Calculated properties

ordered In$_{0.5}$Ga$_{0.5}$As, primary Ga recoil, CuAu-ordered zinc blende structure, bonded to 4 As, 144-atom cell at 0 K, kicked about 3° off [111], 5° from pointing at a bonded neighbour, on a line that passes 0.2 Å from the As atom 2.5 Å ahead, one trajectory after a recoil of 13.1 eV / HSE06 on r2SCAN geometries (remark: not checked against measurements) / highest potential energy of any trajectory frame, referenced to the ideal crystal 10.41 eV
hexagonal GaN (gallium nitride) (space group P6$_{3}$mc), primary N recoil, wurtzite structure, bonded to 4 Ga, 192-atom cell at 0 K, kicked along [0.19 0.81 -1 0.17], 14° from pointing at a bonded neighbour, on a line that passes 0.5 Å from the Ga atom 1.9 Å ahead, one trajectory after a recoil of 20.6 eV / r2SCAN molecular dynamics / ΔE$_{pot}$ at 291.63 fs (relative to the pristine crystal) 13.16 eV / ΔE$_{pot}$ at 438.37 fs (relative to the pristine crystal) 11.29 eV
MoS$_{2}$ (molybdenum sulfide), primary Mo recoil, 2H polytype, bonded to 6 S, 150-atom cell at 0 K, at r2SCAN+rVV10's lattice, kicked along [-1 0.5 0.5 0.29], 24° from pointing at a bonded neighbour, on a line that passes 1.0 Å from the S atom 2.2 Å ahead, one trajectory after a recoil of 20.6 eV / r2SCAN molecular dynamics / ΔE$_{pot}$ at 6.56 fs (relative to the pristine crystal) 2.29 eV / ΔE$_{pot}$ at 10.36 fs (relative to the pristine crystal) 5.18 eV / ΔE$_{pot}$ at 14.64 fs (relative to the pristine crystal) 7.62 eV / ΔE$_{pot}$ at 21.34 fs (relative to the pristine crystal) 7.56 eV / ΔE$_{pot}$ at 30.1 fs (relative to the pristine crystal) 8.58 eV / ΔE$_{pot}$ at 46.75 fs (relative to the pristine crystal) 12.35 eV
cubic BN (space group F$\bar{4}$3m), primary B recoil, bonded to 4 N, 184-atom cell at 0 K, kicked about 3° off [-1-1-1], 68° from pointing at a bonded neighbour, on a line that passes 0.2 Å from the N atom 4.7 Å ahead, one trajectory after a recoil of 61.6 eV / r2SCAN molecular dynamics / ΔE$_{pot}$ at 22.57 fs (relative to the pristine crystal) 35.01 eV / ΔE$_{pot}$ at 34.05 fs (relative to the pristine crystal) 42.39 eV / ΔE$_{pot}$ at 50.86 fs (relative to the pristine crystal) 38.55 eV / ΔE$_{pot}$ at 75.93 fs (relative to the pristine crystal) 29.46 eV / ΔE$_{pot}$ at 114.8 fs (relative to the pristine crystal) 32.75 eV / ΔE$_{pot}$ at 172.29 fs (relative to the pristine crystal) 28.58 eV